Simulation summary

Crystal, Symmetry, Theory, Remark, Result
AlZn, "Pm3̄m, #221", r²SCAN, doubtful: the cell is unstable against strain in DFT, elastic constant C11 49.92 GPa; elastic constant C12 95.86 GPa; elastic constant C44 28.74 GPa
GaNbO4, P-4m2, MACE-MPA-0 (machine-learned potential), doubtful: the cell is unstable against strain in DFT, elastic constant C11 326.8 GPa; elastic constant C12 240.2 GPa; elastic constant C13 76.80 GPa; elastic constant C33 222.6 GPa; elastic constant C44 -73.27 GPa